La2FeSnO6 [R-3, #148], (11-20)-oriented surface, thickness t = 11.6 Å by GGA-PBEsol (remark: not the ground state) -> conduction band minimum below the vacuum level 3.98 eV
K5H3F2 [C2/m, #12], (010)-oriented surface, thickness t = 3.8 Å by HSE06 -> conduction band minimum below the vacuum level 0.63 eV
NaLiSeO4 [I-4, #82], (100)-oriented surface, thickness t = 7.9 Å by GGA-PBEsol -> conduction band minimum below the vacuum level 3.64 eV
CsAsH2 [Cm, #8], (010)-oriented surface, thickness t = 8.9 Å by WC -> conduction band minimum below the vacuum level 1.23 eV
ordered Si0.5Sn0.5 [Pmna, #53], (100)-oriented surface, 6.3 Å layer with hydrogen surface passivation by HSEsol+SOC (remark: doubtful: this k-mesh is coarse for a metal) -> conduction band minimum below the vacuum level 3.42 eV
HgZnTe2 [I-42d], (110) surface, 6.7 Å film by MS-B86bl -> conduction band minimum below the vacuum level 3.70 eV
PbHfO3 [P21/m], (010) surface, 10.3 Å film by LAK -> conduction band minimum below the vacuum level 2.16 eV
silver aluminum selenide [P3m1, #156], (11-20)-oriented surface, thickness t = 5.6 Å by GGA-PBEsol -> conduction band minimum below the vacuum level 3.99 eV
SnZnTe2 [P63mc, #186], free-standing 2D crystal, 2 monolayers by PBEsol+D3(BJ) (remark: doubtful) -> conduction band minimum below the vacuum level 5.54 eV
barium nickel fluoride [Cmc21, #36], (010)-oriented surface, thickness t = 21.6 Å by r²SCAN -> conduction band minimum below the vacuum level 4.04 eV
RbKAuAs [Ama2, #40], (110)-oriented surface, thickness t = 4.9 Å by GGA-PBEsol -> conduction band minimum below the vacuum level 2.19 eV
InGaAs2, (110) film, about 8 Å thick by GGA-PBEsol -> conduction band minimum below the vacuum level 3.94 eV
Cs4ZnAs2 [R-3m, #166], (11-20)-oriented surface, thickness t = 15.4 Å by vdW-DF3-opt1 -> conduction band minimum below the vacuum level 2.28 eV
BaSrMg2Bi4 [I4mm, #107], (100)-oriented surface, thickness t = 9.3 Å by HSE06 -> conduction band minimum below the vacuum level 3.69 eV
NaMg2AlS4 [I-42m], (100) surface, 6.0 Å film by r²SCAN -> conduction band minimum below the vacuum level 3.42 eV
Pb2SnSeTe2 [P3m1, #156], (11-20)-oriented surface, thickness t = 4.4 Å by HSE06 -> conduction band minimum below the vacuum level 3.35 eV
Ca2W2N5 [C2/m], (110) surface, 14.0 Å film by rMS-RPBEl -> conduction band minimum below the vacuum level 1.47 eV
rhombohedral barium bismuthate, (11-20)-oriented surface, thickness t = 9.3 Å by r2SCAN+rVV10 -> conduction band minimum below the vacuum level 4.49 eV
Tl2PtCl5Br [I4mm, #107], (100)-oriented surface, thickness t = 6.9 Å by HSE06 -> conduction band minimum below the vacuum level 4.71 eV
Ga5N2P2Sb [R3m, #160], (11-20)-oriented surface, thickness t = 3.6 Å by BEEF-vdW -> conduction band minimum below the vacuum level 3.65 eV
CdO [Fm-3m], (001) surface, 7.1 Å film by r²SCAN -> conduction band minimum below the vacuum level 4.73 eV
KN3 [R-3m], (10-10) surface, 10.7 Å film by mBEEF -> conduction band minimum below the vacuum level 1.88 eV
WMoSSe3 [P21/m, #11], free-standing 2D crystal, number of layers: 1 by LDA (remark: doubtful) -> conduction band minimum below the vacuum level 4.10 eV
Bi2In3SbTe9, free-standing 2D crystal by GGA-PBEsol (remark: doubtful) -> conduction band minimum below the vacuum level 4.99 eV